Calculated properties

Q: What does r2SCAN+rVV10 give for LiCa₃N [Pm-3m]?
A: The E_form is -0.49 eV/atom.